First-principles data

At the r2SCAN+rVV10 level, Ho5PdBi2 (#62) shows a Bader partial charge averaged over Ho sites of 1.25 e, a Bader partial charge averaged over Pd sites of -2.54 e and a Bader partial charge averaged over Bi sites of -1.86 e.

At the r2SCAN+U level, RbCrP2O7 (#14) shows a Bader partial charge averaged over Rb sites of 0.90 e, a Bader partial charge averaged over Cr sites of 2.03 e, a Bader partial charge averaged over P sites of 3.88 e and a Bader partial charge averaged over O sites of -1.53 e.

At the r²SCAN level, KFeUS3 (#63) shows a Bader partial charge averaged over K sites of 0.84 e, a Bader partial charge averaged over Fe sites of 0.78 e, a Bader partial charge averaged over U sites of 1.96 e and a Bader partial charge averaged over S sites of -1.19 e.

According to r²SCAN, Y2CoP (#38) has a Bader partial charge averaged over Y sites of 1.56 e, a Bader partial charge averaged over Co sites of -1.31 e and a Bader partial charge averaged over P sites of -1.81 e.

At the r²SCAN level, Pt2RhSi (#12) shows a Bader partial charge averaged over Pt sites of -0.63 e, a Bader partial charge averaged over Rh sites of -0.27 e and a Bader partial charge averaged over Si sites of 1.53 e.

According to r²SCAN, Sc3Sb2Se (#71) has a Bader partial charge averaged over Sc sites of 1.60 e, a Bader partial charge averaged over Sb sites of -1.65 e and a Bader partial charge averaged over Se sites of -1.48 e.

According to r2SCAN+U, Rb2LiPuI5 (#36) has a Bader partial charge averaged over Rb sites of 0.84 e, a Bader partial charge averaged over Li sites of 0.90 e, a Bader partial charge averaged over Pu sites of 1.42 e and a Bader partial charge averaged over I sites of -0.80 e.

At the r²SCAN level, Ca5MgZn4 (#123) shows a Bader partial charge averaged over Ca sites of 1.27 e, a Bader partial charge averaged over Mg sites of -0.90 e and a Bader partial charge averaged over Zn sites of -1.36 e.

According to r²SCAN, Sc3Zr3NiTe2 (#189) has a Bader partial charge averaged over Sc sites of 1.31 e, a Bader partial charge averaged over Zr sites of 0.66 e, a Bader partial charge averaged over Ni sites of -2.37 e and a Bader partial charge averaged over Te sites of -1.77 e.

According to r2SCAN+U, FeGaF6 (#148) has a Bader partial charge averaged over Fe sites of 2.20 e, a Bader partial charge averaged over Ga sites of 2.24 e and a Bader partial charge averaged over F sites of -0.74 e.

At the r²SCAN level, Ba6Pd2Pt (#58) shows a Bader partial charge averaged over Ba sites of 0.88 e, a Bader partial charge averaged over Pd sites of -1.71 e and a Bader partial charge averaged over Pt sites of -1.83 e.

According to r²SCAN, Cs2KCdF5 (#71) has a Bader partial charge averaged over Cs sites of 0.89 e, a Bader partial charge averaged over K sites of 0.92 e, a Bader partial charge averaged over Cd sites of 1.46 e and a Bader partial charge averaged over F sites of -0.83 e.